Crystal, Space group, Case, Method, Remark, Result
BaIrPdO₆, P312, -2.4% biaxial (0001) strain at constant perpendicular cell length, r²SCAN, without LO-TO splitting, highest optical phonon frequency at Γ 717 cm⁻¹
Ba₂SrMgO, P4/mmm, -, OFR2, -, cell volume per atom 32 Å³/atom
Ag₄PbSiS₆, Cm, -, r²SCAN, -, cell volume per atom 23 Å³/atom
CaPdAlGe, R3m, -, DFT-LDA, -, density of states within about 0.2 eV of the Fermi energy 0.525 states/eV per atom; average Fermi velocity 5.018 10⁵ m/s
MgCd₃SeTe₃, R3m, -, PET-OMat-S (machine-learned potential), -, Hill shear modulus 13.65 GPa; VRH Young's modulus 36.36 GPa; elastic constant C11 58.20 GPa; elastic constant C12 27.04 GPa; elastic constant C13 23.28 GPa; elastic constant C33 61.37 GPa
wolframite-type magnesium tungstate, -, -, GGA-PBEsol, -, frequency of the lowest Γ-point optical mode (negative values denote imaginary frequencies) 97.08 cm⁻¹
In₆PAs₅, C222, -, DFT-LDA, -, ΔH_f -0.2 eV/atom
Al2Ge2O7, C2/m, -, GGA-PBEsol, -, Debye temperature from elastic constants 619.0 K
Ti₂PdNiZn₂In₂, P4̄m2, lattice fixed to that of Zr₂PdNiZn₂In₂, r²SCAN+rVV10, -, density of states within about 0.2 eV of the Fermi energy 0.517 states/eV per atom
MoRhCu₄, F4̄3m, -, GGA-PBEsol, without LO-TO splitting, highest optical phonon frequency at Γ 416 cm⁻¹
TaAuNi₂, I4/mmm, lattice fixed to that of TaRhNi₂, GGA-PBEsol, -, density of states within about 0.2 eV of the Fermi energy 0.732 states/eV per atom; average Fermi velocity 2.689 10⁵ m/s; largest local spin magnetic moment μ_spin 0.000 μ_B
LuTaSe4, P2/c, -3% uniaxial strain along [010], PET-OMat-S (machine-learned potential), -, cell volume per atom 25 Å³/atom